## Ta (No. 229), diffusion of interstitial Ag
r2SCAN results
remark: this method missed its lab check
highest saddle-point energy relative to the substitutional solute: 4.60 eV